formula	space group	case	functional	result
calcium tellurite	P2₁	-	hybrid DFT (HSE06)	calculated band gap 4.42 eV
LuBiO₃	R3c	-	DFT (r2SCAN)	formation enthalpy -2.53 eV per atom
Ga2Ge4O11	P-1	-	r²SCAN+rVV10	crystal density 4.21 g/cm^3; E_compound − E_competing phases 130 meV per atom; energy of cohesion 5.00 eV per atom
La₃SbSe₂	C2/m	-	DFT (r2SCAN)	net magnetization 0.00 Bohr magnetons per atom
HgBeTe2	I-42d	-	strained cells' levels (r²SCAN, without spin-orbit coupling)	conduction-band deformation potential 3.3 eV
Ca2Ni7P4	Pmn21	(130) surface, no spin	DFT (r2SCAN)	surface energy 1.27 J/m^2
AgZn₂InS₄	I4̄2m	-	r²SCAN+rVV10	formation enthalpy -0.75 eV per atom
MgNi3O6	P-1	(-113) surface	DFT (r2SCAN)	ionisation energy 5.69 eV
ZrSnO₄	P2/c	(111̄) facet	r²SCAN+rVV10	surface energy 1.53 J/m^2
NaGeTe₂	P1̄	-	Boltzmann equation in r²SCAN	proportion of κL due to wave-like phonon tunnelling at 300 K (Boltzmann equation, r2SCAN) 13.42 %; max/min LTC anisotropy at 300 K (DFT-r2SCAN + BTE) 3.08; κ_lat along the lowest-conductivity axis (T = 300 K, BTE, r²SCAN) 0.44 W m⁻¹ K⁻¹; average relative linewidth ⟨Γ/ω⟩ at 300 K from the r2SCAN phonon Boltzmann equation 3.55 %; lattice thermal conductivity (κxx + κyy + κzz)/3 at 300 K in r2SCAN 0.763 W m⁻¹ K⁻¹
CuNiMnO4	Imma	-	r²SCAN+U	shear modulus μ 41 GPa; modulus of elasticity in tension 113 GPa
Si₂Se	P2₁2₁2	temperature: 300	Boltzmann equation in r²SCAN+rVV10	orientation-averaged phonon thermal conductivity at 300 K from r²SCAN Boltzmann transport calculations 12.11 W m⁻¹ K⁻¹; κ_lat along the lowest-conductivity axis (T = 300 K, BTE, r²SCAN) 2.21 W m⁻¹ K⁻¹; κL,max/κL,min (r2SCAN+vdW, 300 K) 9.9; average frequency-normalised phonon broadening at 300 K from r2SCAN including dispersion interactions 0.8 %; proportion of κL due to wave-like phonon tunnelling at 300 K (Boltzmann equation, r2SCAN) 0.51 %
LaAl	Cmcm	-	linear response in r²SCAN	electron-phonon coupling constant λ 0.25
Ca₄ZnO₅	C2/m	-	DFT (r2SCAN)	formation enthalpy -2.85 eV per atom
Nb₃Se₂	I4/mmm	-	DFT (PBEsol)	resistivity ρ at 300 K 24.0 μΩ cm
PbTeO3	P41	-	r²SCANh	calculated band gap 3.87 eV